Crystal & Space group & Functional & Remark & Calculated band gap [eV] \\
\hline
Ti$_2$Fe$_3$Ge & R$\bar{3}$m & DFT-r2SCAN & - & 0.0 \\
Sr4Au3Bi & I4/mmm & DFT-r2SCAN & - & 0.0 \\
Ag3BiTe4 & C2/m & DFT-HSE06 & - & 0.0 \\
Mg$_2$Co$_3$MnS$_8$ & R$\bar{3}$m & DFT-HSE06 & - & 0.0 \\
RbYHgO$_3$ & P2$_1$/m & DFT-r2SCAN & - & 2.8 \\
Ba$_2$SrMoO$_6$ & C2/m & GW (G0W0 from r2SCAN) & - & 4.0 \\
LiPr$_2$RhO$_6$ & P2$_1$/c & DFT-HSE06 & 4f levels left out & 1.2 \\
Cu$_2$Br$_3$ & Cc & r2SCAN+rVV10 & - & 0.0 \\
C$_{13}$H$_{14}$O$_3$S & P$\bar{1}$ & DFT-HSE06 & - & 4.4 \\
Hf6MnGa2 & P-62m & DFT-r2SCAN & - & 0.0 \\
Nd(S$_2$O$_7$)(HSO$_4$) & P2$_1$/c & DFT-HSE06 & 4f levels left out & 7.5 \\
Cs$_2$AgLuBr$_6$ & Fm$\bar{3}$m & DFT-HSE06 & - & 4.4 \\
Ba$_6$As$_2$O & P2$_1$/c & DFT-HSE06 & - & 0.0 \\
BaPd$_3$Rh$_4$O$_{12}$ & Im$\bar{3}$ & DFT-HSE06 & - & 0.0 \\
RbSm$_2$CuS$_4$ & Cmcm & DFT-HSE06 & 4f levels left out & 1.9 \\
Cs4UNp3Se8 & R-3m & DFT-HSE06 & - & 0.7 \\
PbPd$_2$Pa$_2$S$_6$ & P$\bar{1}$ & DFT-r2SCAN & - & 0.9 \\
Ag3GeBr2F6 & C2/m & DFT-HSE06 & - & 0.0 \\
CoSbO$_2$Br & P2$_1$/m & r2SCAN+U+rVV10 & - & 2.5 \\
YSc2N3 & Immm & DFT-HSE06 & - & 1.0 \\
CuTaS$_2$ & P6$_3$mc & DFT-HSE06 & - & 0.3 \\
NpI2F & R3m & DFT-HSE06 & - & 2.9 \\
PtCuZn$_4$ & C2/m & DFT-r2SCAN & - & 0.0 \\
ScHfTi & P$\bar{6}$m2 & DFT-r2SCAN & - & 0.0 \\